Q: What does ωB97M-V//r2SCAN+rVV10 give for the reaction N-H* + Hf(OtBu)4 → N-Hf(OtBu)3* + tBuOH (Hf(OtBu)4 = tetrakis(tert-butoxo)hafnium) at a full inhibitor layer of butanal (bound by butanal → C4H8O*; 0.9 per nm²) on a-Si3N4 surface bearing 4.3 NH2 groups and 4.3 NH groups per nm² (1.16 nm² cell) (remark: not checked against measurements; an unconfirmed saddle; its edge-sharing tetrahedra may be unusually reactive; one patch of a glass that a learned potential made; the slab has a lower form)?
A: The transition-state energy (relative to the separated reactants) is -1.01 eV and the shift of the transition-state energy by the inhibitor (inhibited less uninhibited surface, each at its best site) is 0.06 eV.

Task: estimate the HSE06-D3(BJ)//r2SCAN+rVV10 result for the reaction O-H* + Ru(EtCp)2 → O-Ru(EtCp)* + EtCpH (Ru(EtCp)2 = bis(ethylcyclopentadienyl)ruthenium) at a full inhibitor layer of (dimethylamino)trimethylsilane (bound by SiMe3(NMe2) + H* → SiC3H9* + C2H7N; 2.5 per nm²), less one molecule per cell, on a-HfO2 slab with 6.7 surface OH per nm² (1.19 nm² cell) (remark: not checked against measurements; from a constrained structure, not a true saddle; one patch of a glass that a learned potential made).
Answer: transition-state energy (relative to the separated reactants) 1.46 eV, activation barrier (from the adsorbed state) 2.71 eV and shift of the transition-state energy by the inhibitor (inhibited less uninhibited surface, each at its best site) 0.74 eV

Task: estimate the r2SCAN+rVV10 result for the reaction Hf(MeCp)2Me(OMe) → C14H19HfO* + H* (by C-H scission; Hf(MeCp)2Me(OMe) = methoxo(methyl)bis(methylcyclopentadienyl)hafnium) at a full inhibitor layer of aniline (bound by aniline → C6H6N* + ½ H2; 1.9 per nm²) on bare Ru(0001) (1.57 nm² cell) (remark: not checked against measurements).
Answer: transition-state energy (relative to the separated reactants) -0.56 eV, activation barrier (from the adsorbed state) 0.55 eV, shift of the transition-state energy by the inhibitor (inhibited less uninhibited surface, each at its best site) 1.76 eV and reaction energy (from the separated reactants to the adsorbed products) -1.42 eV

Q: What does optB88-vdW//r2SCAN+rVV10 give for the reaction RuO4 → RuO3* + O* at a full inhibitor layer of acetylacetone (enol) (bound by Hacac → C5H7O2* + ½ H2; 2.7 per nm²) on bare Cu(111) (1.48 nm² cell) (remark: not checked against measurements; the inhibitors move aside, over an unknown barrier)?
A: The transition-state energy (relative to the separated reactants) is -2.44 eV, the activation barrier (from the adsorbed state) is 0.71 eV, the shift of the transition-state energy by the inhibitor (inhibited less uninhibited surface, each at its best site) is -0.54 eV and the reaction energy (from the separated reactants to the adsorbed products) is -2.55 eV.

Q: What does optB88-vdW//r2SCAN+rVV10 give for the reaction O-H* + Hf(NMe2)4 → O-Hf(NMe2)3* + HNMe2 (Hf(NMe2)4 = tetrakis(dimethylamido)hafnium) at a full inhibitor layer of butanethiol (bound by BuSH + OH* → C4H9S* + H2O; 3.1 per nm²) on amorphous Ta2O5 with 4.7 OH per nm² (1.27 nm² cell) (remark: not checked against measurements; from a constrained structure, not a true saddle; one patch of a glass that a learned potential made; the slab has a lower form)?
A: The transition-state energy (relative to the separated reactants) is -0.86 eV and the activation barrier (from the adsorbed state) is 0.81 eV.

Task: estimate the HSE06-D3(BJ)//r2SCAN+rVV10 result for the reaction O-[C3H9Si]* + Ru(EtCp)(dmpd) → O-Ru(EtCp)* + [C3H9Si]dmpd (Ru(EtCp)(dmpd) = (2,4-dimethylpentadienyl)(ethylcyclopentadienyl)ruthenium) at a full inhibitor layer of (dimethylamino)trimethylsilane (bound by SiMe3(NMe2) + H* → SiC3H9* + C2H7N; 2.8 per nm²) on a-SiO2 slab with 4.1 surface OH per nm² (1.45 nm² cell) (remark: not checked against measurements; from a constrained structure, not a true saddle; one patch of a glass that a learned potential made; the slab has a lower form).
Answer: transition-state energy (relative to the separated reactants) 3.60 eV and activation barrier (from the adsorbed state) 4.21 eV

Q: What does r2SCAN+rVV10 give for the reaction MoO2(acac)2 → MoO(acac)2* + O* (MoO2(acac)2 = bis(acetylacetonato)dioxomolybdenum) at a full inhibitor layer of butanethiol (bound by BuSH → C4H9S* + ½ H2; 5.9 per nm²), less one molecule per cell, on clean Mo(110) (1.54 nm² cell) (remark: not checked against measurements; the inhibitors move aside, over an unknown barrier; the top may be a constrained point on the way into the layer)?
A: The transition-state energy (relative to the separated reactants) is 1.55 eV and the shift of the transition-state energy by the inhibitor (inhibited less uninhibited surface, each at its best site) is 7.90 eV.

Task: estimate the r2SCAN+rVV10 result for the reaction HfCl4 → HfCl3* + Cl* at a full inhibitor layer of acetic acid (bound by AcOH → C2H3O2* + ½ H2; 7.4 per nm²), less one molecule per cell, on clean W(110) (1.48 nm² cell) (remark: not checked against measurements; the inhibitors move aside, over an unknown barrier).
Answer: transition-state energy (relative to the separated reactants) 1.46 eV, activation barrier (from the adsorbed state) 1.84 eV, shift of the transition-state energy by the inhibitor (inhibited less uninhibited surface, each at its best site) 4.48 eV and reaction energy (from the separated reactants to the adsorbed products) 0.37 eV

Task: estimate the HSE06-D3(BJ)//r2SCAN+rVV10 result for the reaction MoCl5 → MoCl4* + Cl* (with one of the surface's O pulled off it and onto the Mo in the product's settled form, so that the unit has no bond to the surface) on a-Al2O3 slab with 7.2 surface OH per nm² (1.11 nm² cell) (remark: r2SCAN+rVV10 missed its lab check on barriers; a higher saddle may lie on the way; one patch of a glass that a learned potential made; other bonds change too; the slab has a lower form).
Answer: transition-state energy (relative to the separated reactants) -1.96 eV

Task: estimate the optB88-vdW//r2SCAN+rVV10 result for the reaction WF6 → WF5* + F* at a full inhibitor layer of butanethiol (bound by BuSH → C4H9S* + ½ H2; 5.6 per nm²) on clean (100)-oriented TiN surface (1.78 nm² cell) (remark: not checked against measurements; an unconfirmed saddle; other bonds change too; the inhibitors move aside, over an unknown barrier; the reference layer relaxed to a lower form).
Answer: transition-state energy (relative to the separated reactants) 1.41 eV and shift of the transition-state energy by the inhibitor (inhibited less uninhibited surface, each at its best site) 4.06 eV

Q: What does r2SCAN on r2SCAN+rVV10 geometries give for the reaction Hf-O + H2 → Hf-H + H-O of one molecule with one Hf-O bond in a-HfSiO4 (at one 2.24 Å bond picked as typical, with the attacked Hf bonded to 6 O, and the leaving O to 1 Si and 2 Hf at angles of 104° and 127° to the bond) (remark: barely checked against measurements; a learned potential made the glass; probably about 0.2 eV too low, to judge by coupled cluster on molecules; the search is unsure in glasses with a metal; the attacked bond doesn't fully break)?
A: The transition-state energy (relative to the free gas and the empty glass) is 2.21 eV and the activation barrier (from the molecule's lowest state beside the bond) is 2.17 eV.

Q: What does r2SCAN+rVV10 give for the reaction Ru(tmm)(CO)3 → Ru(tmm)(CO)2* + CO (Ru(tmm)(CO)3 = tricarbonyl(trimethylenemethane)ruthenium) at a full inhibitor layer of (dimethylamino)trimethylsilane (bound by SiMe3(NMe2) + H* → SiC3H9* + C2H7N; 3.4 per nm²), less one molecule per cell, on a-InGaZnO4 slab with 6.9 surface OH per nm² (1.16 nm² cell) (remark: not checked against measurements; from a constrained structure, not a true saddle; one patch of a glass that a learned potential made; the slab has a lower form)?
A: The transition-state energy (relative to the separated reactants) is 1.82 eV, the activation barrier (from the adsorbed state) is 2.42 eV and the shift of the transition-state energy by the inhibitor (inhibited less uninhibited surface, each at its best site) is 1.15 eV.